With r2SCAN+rVV10, we obtain for the reaction Ga* + F* + HCl(g) → GaCl* + HF(g) at the added Ga atom (originally bonded to 6 F) on GaF3(01-12) with one added GaF3 unit (2.01 nm² cell) (remark: not checked against measurements) an energy of reaction for ligand uptake of -0.31 eV.
With r2SCAN, we obtain for Cl migration by the vacancy mechanism in monoclinic ZrO2 (P21/c) (path: the lowest for long-range travel within one plane, on O's site, paired with a vacancy of O, charge +3) (remark: a rival form or path lies close; not checked against measurements) an energy barrier to migration with the cell volume changed hydrostatically by -1.5% of 1.691 eV, an energy barrier to migration with the cell volume changed hydrostatically by +1.5% of 1.940 eV, an activation energy for migration under +2% biaxial strain in the (001) plane of 1.658 eV, a diffusion barrier under uniaxial [100] loading, strain -1% of 1.748 eV and a diffusion barrier under uniaxial [100] loading, strain +1% of 1.904 eV.
With scalar-relativistic Hartree-Fock, we obtain for the Al–Cu pair (neutral atoms, isolated) (lowest electronic state found, relative to the separate atoms) (remark: not checked against measurements) an energy relative to the separated atoms at R = 1.8 Å of 1.971 eV and an energy relative to the separated atoms at R = 2 Å of 0.711 eV.
With harmonic transition-state theory on rev-vdW-DF2, we obtain for the reaction Ni(CH3NC(CH3)NCH2)(Me-amd)* → Ni(Me-amd)* + CH3NC(CH3)NCH2* on Ni-terminated δ-Ni2Si(100) (axes b < a < c) (Me-amd: N,N'-dimethylacetamidinate) (remark: this method missed its lab check on barriers) a log10(k_1/s⁻¹), forward step, T = 200 °C of 10.1, a log10(k_1/s⁻¹), forward step, T = 300 °C of 10.7, a log10(k_1/s⁻¹), forward step, T = 400 °C of 11.1 and a log10 of the reverse rate constant in s⁻¹ at 300 °C, per site at unit coverages of 7.9.
Calculations on polar orthorhombic (Pca21) HfO2 with uncompensated vacancies on 1.56% of the O sites ((111) film at +2% biaxial strain, Hf32O63 cell, uniform polarization reversal with the polar and spacer layers swapping roles) with LDA (remark: the same calculation in r2SCAN+rVV10 missed its lab check; another path to the same state is lower; real films switch at far lower fields) yield an E_c,int from the path's maximum slope, forward direction of 19.8 MV/cm and an intrinsic switching field from the maximum slope of the energy path, backward of 18.1 MV/cm.
With r2SCAN+rVV10, we obtain for the reaction O(surface) + 2 HCl(g) → 2 Cl(surface) + H2O(g) on initially bare anatase TiO2(101), after replacing 1.7 O per nm² by 2 Cl each (1.16 nm² cell) (remark: not checked against measurements) an integral reaction energy at this coverage, averaged from zero coverage of -1.03 eV and an avg. reaction energy, initial coverage 0.9 nm⁻², final coverage as stated of -1.03 eV.
With r2SCAN, we obtain for a Zn atom (bonded to 4 O; 3.66 Å from the defect) at interstitial H (charge -1; as a hydroxyl; nearest metals Zn at 2.1 Å, Ga at 2.4 Å, In at 2.5 Å, Zn at 2.6 Å and Zn at 2.7 Å) in amorphous InGaZnO4 (remark: such values missed their lab check; a learned potential made the glass; metals trap two of the electrons, and in HSE06 such forms are almost never as stable as charge +1; includes a lasting rearrangement of the glass; the sign means little, as η is near 1) a C_Q (e²qQ/h) of ⁶⁷Zn of -17.5 MHz and a quadrupolar asymmetry parameter η_Q of 0.94.
With B2GP-PLYP-D3(BJ)//ωB97X-D3(BJ), we obtain for the gas-phase dissociative ionization e⁻ + WSF4 → WF4⁺ + S + 2 e⁻ (remark: not checked against measurements) a thermochemical threshold at 0 K of 14.09 eV.
With harmonic transition-state theory on rev-vdW-DF2, we obtain for the reaction cyclo[C(CC)CCHCHCH]* → CCHCHCHCCC* on Al/Co-terminated CoAl(110) (remark: this method missed its lab check on barriers) a log10(k_1/s⁻¹), forward step, T = 200 °C of 4.8, a log10(k_1/s⁻¹), forward step, T = 300 °C of 6.4, a log10(k_1/s⁻¹), forward step, T = 400 °C of 7.5 and a 300 °C reverse rate constant, log10(k/s⁻¹) of 7.9.
With HSE06 on r2SCAN geometries, we obtain for the twin lamella three spacings thick on (111) in zinc telluride (ZnTe) (F-43m) (both faces together) a potential energy offset for electrons across the fault, cation-face side minus anion-face side of -0.013 eV.
Calculations on the reaction Ru(tmm)(CO)3 → C7H5O3Ru* + H* (by C-H scission; Ru(tmm)(CO)3 = tricarbonyl(trimethylenemethane)ruthenium) at a full inhibitor layer of pyridine (bound by pyridine → C5H4N* + ½ H2; 4.7 per nm²), less one molecule per cell, on bare W(110) (1.48 nm² cell) with r2SCAN+rVV10 (remark: the inhibitors move aside, over an unknown barrier) yield a QTAIM charge of the reacting C atom at the transition state of -0.59 e and a QTAIM charge of the reacting H atom at the transition state of -0.19 e.
With scalar-relativistic r2SCAN, we obtain for an isolated pair of neutral O and La atoms (lowest electronic state found, spin-unrestricted) a ⟨S²⟩ at 0.2 Å of 0.75, a ⟨S²⟩ at 0.25 Å of 0.75, a ⟨S²⟩ at 0.3 Å of 0.75, a ⟨S²⟩ at 0.4 Å of 3.76, a ⟨S²⟩ at 0.45 Å of 3.76 and a ⟨S²⟩ at 0.5 Å of 3.77.